formula; space group; system; method; remark; result; measured
zinc-blende GaN(110) surface; -; 8.0 Å film; r2SCAN meta-GGA; -; electron affinity 4.21 eV; GaN (P63mc): electron affinity = 4.1 eV
CN3Nb3SiZr2; Cm; -; MACE-MPA-0 (machine-learned potential); doubtful: it relaxed to a cell whose proportions differ from the given one's by over 8%; formation energy -0.85 eV per atom; -
Ge2Ru2Th(100) surface; I4/mmm; 6.4 Å film; r2SCAN+D3(BJ)+SOC; doubtful: it includes the strain energy of another functional's geometry; surface energy 2.33 J/m²; -
AuW3; Fm-3m; -; DFT (PBE); -; formation energy 0.55 eV per atom; -
ScInF6; R-3; -; DFT (PBEsol); -; theoretical band gap 5.96 eV; -
HfZrCu2Si4; P4mm; -; DFT-LDA; doubtful; density of states within about 0.4 eV of the Fermi level 0.347 states/eV per atom; -
Bi2Sb4Se6Te3; C2/m; nanosheet, 1 layer; DFT-LDA; -; cleavage energy 0.30 J/m²; -
SnGe2CSi8; Cm; -; DFT (PBE); -; "density of states within about 0.4 eV of the Fermi level 0.100 states/eV per atom; highest zone-centre vibration of the computed cell 654.8 cm⁻¹"; -
As2Ga2In3P3(010) surface; Imm2; 4.1 Å film; DFT (PBEsol); -; "mean distance to the nearest neighbour 2.419 Å; distance between the film's outermost nuclei 5.492 Å; shortest distance between two atoms 2.289 Å"; -
beta-Hg; I4/mmm; (001) surface, 13.3 Å film; DFT-LDA; doubtful: it includes the strain energy of another functional's geometry; surface energy 0.52 J/m²; -
Ru; Fm-3m; (311) surface, 6.9 Å film; optB88-vdW; -; density of states within about 0.2 eV of the Fermi level 1.553 states/eV per atom; -
Al2As3B(11-20) surface; P3m1; 9.5 Å film; HSE06@PBE; -; electron affinity 4.22 eV; -
AlN4Sc3; C2/m; neutral N-site vacancy (next to 1 Al and 5 Sc), 32-atom cell; r2SCAN meta-GGA; -; "mean outward shift of the defect site's first shell of neighbours 0.075 Å; largest shift of a host atom 0.123 Å"; -
Ge2PtZr(100) surface; Pmn2_1; 6.1 Å film; DFT (PBE); -; work function 4.36 eV; -
Cd4HgTe5(100) surface; Imm2; 4.6 Å film; PET-OMat-S (machine-learned potential); -; surface energy 0.14 J/m²; -
AlRu2Ta(110) surface; P4/mmm; 8.8 Å film; PET-MAD-S 1.6 (machine-learned potential); -; surface energy 2.74 J/m²; -